Simulation summary

[HSE06] LHO pyrochlore: theoretical band gap Eg = 6.0 eV [experiment: La2Hf2O7 (Fd-3m): band gap = 5.6 eV (film, photoconductivity)]